DFT results

Compound; Symmetry; Theory; Result
orthorhombic Ir5Co; Amm2; r²SCAN; "closest Co–Ir contact distance 2.64 angstrom; distance between nearest iridium atoms 2.65 angstrom"
cubic SnEuCs2Cl6; Fm-3m; r2SCAN+rVV10; "E_above_hull 48 meV per atom; crystal binding energy relative to isolated atoms 3.67 eV atom⁻¹; density 3.60 g/cm3; SOC-corrected formation energy -2.141 eV atom⁻¹"
monoclinic Mo2GaCuO8; C2/c; r²SCAN; E_form -1.89 eV atom⁻¹
orthorhombic ZnIrNi2; Pmm2; r²SCAN; "interband contribution to ε2 at 0.5 eV 99; interband contribution to ε2 at 0.75 eV 58; interband contribution to ε2 at 1 eV 57; interband contribution to ε2 at 1.25 eV 45; interband contribution to ε2 at 1.5 eV 32; interband contribution to ε2 at 2 eV 23"
Tl4Y3PuSe8; R-3m; r2SCAN+rVV10 shifted to the HSE06 gap; "static refractive index n(0) 2.61; ε_inf 6.79; refractive index n (λ = 589 nm) 2.80; long-wavelength Δn 0.047; Δn at 589 nm 0.042; photon energy hν at the 1 per micron onset of direct absorption 2.75 eV"
Sn2O(SO4); P-421c; r2SCAN+SOC; "spin-orbit-induced spin splitting in the valence band 0.00 meV; SOC-induced conduction-band spin splitting 0.00 meV"
hexagonal ZnNi3Zr2; P6_3/mmc; r²SCAN; "n(Zr 4d) per atom summed over filled states 3.3; occupied Zr 4d band centre relative to EF -2.37 eV; n(Ni 3d) per atom summed over filled states 8.8; occupied Ni 3d band centre relative to EF -2.21 eV; n(Zn 3d) per atom summed over filled states 9.9; occupied Zn 3d band centre relative to EF -7.37 eV"
tetragonal ZnNi5Mg2B2; P4/mbm; r²SCAN; D(EF) 0.42 per eV per atom